DFT results

crystal, space group, case, theory, remark, result
diamond cubic Si, Fd-3m, "Ge on Si's site next to interstitial H, charge 0, spin 1/2, about C3v symmetry, nucleus: Ge with 1 H at 1.71 Å and 3 Si at 2.36 Å, part of the defect and with the most spin", HSE06, this charge is never the stable one; probably depends on the cell's size, spin density integrated over the atom's Voronoi cell 0.163 electrons; net s-electron spin within the atom's projector augmented-wave sphere 0.012 electrons; Np↑ − Np↓ in the atom's PAW sphere 0.101 electrons; d contribution to the site's PAW-sphere spin magnetisation -0.001 electrons
4H-carborundum, P6₃mc, "missing silicon atom complexed with a phosphorus-for-silicon substitution, 4H polytype, charge -2, spin 1/2, on the hexagonal site of Si and the quasi-cubic site of Si, about C1 symmetry, nucleus: Si with 4 C at 1.83 to 1.91 Å, 1.83 Å from the atom with the most spin, the lower in isotropic coupling's size of 2 such", PBEsol on HSE06 geometries, -, spin density integrated over the atom's Voronoi cell 0.008 electrons
monoclinic hafnium dioxide, P2₁/c, "sodium-for-hafnium substitution, charge -2, spin 1/2, about C1 symmetry, nucleus: Hf with 7 O at 1.98 to 2.28 Å, 4.68 Å from the atom with the most spin", PBEsol on HSE06 geometries, this charge is never the stable one, spin density integrated over the atom's Voronoi cell 0.001 electrons
quartz (silicon(IV) oxide), P3₂21, "fluorine-for-oxygen substitution complexed with a fluorine-for-oxygen substitution, charge +1, spin 1/2, about C1 symmetry, nucleus: Si with 2 O at 1.58 Å and 2 F at 1.59 to 1.86 Å, 2.84 Å from the atom with the most spin", HSE06, this charge is never the stable one, spin density integrated over the atom's Voronoi cell 0.208 electrons; net s-electron spin within the atom's projector augmented-wave sphere 0.016 electrons; Np↑ − Np↓ in the atom's PAW sphere 0.032 electrons; d contribution to the site's PAW-sphere spin magnetisation 0.021 electrons